According to r²SCAN+D3(BJ)-ATM, La$_3$BiS$_3$ (C2/m) has an electron effective mass m* of 0.48 mₑ. At the HSE06 level, Nb$_3$N (R$\bar{3}$c) shows a formation energy from the elements of -0.72 eV per atom. According to DD-r²SCANH, SiAsS (P$\bar{1}$) (+1.2% strain applied along the [100] axis) has a computed minimum vertical band gap of 2.983 eV. According to r2SCAN, KMgCuS$_2$ (P2/c) (pressure: 3 GPa) has a mean atomic volume of 21.2 Å³ per atom. According to PET-OMAD-S (machine-learned potential), TaMoRuPt (Pmmm) has a formation energy from the elements of -0.36 eV per atom. At the HSE06 level, Hf$_3$ZrO (Pm$\bar{3}$m) (remark: without LO-TO splitting) shows a highest phonon wavenumber at q = 0 (without LO–TO splitting) of 428 cm⁻¹. According to r2SCAN, Ir$_6$SiGe (I$\bar{4}$2m) has a lowest optical phonon frequency at Γ (imaginary shown as negative) of 59.18 cm⁻¹. At the r2SCAN level, FrAg$_4$Br$_5$ (Immm) shows a mean atomic volume of 29.6 Å³ per atom.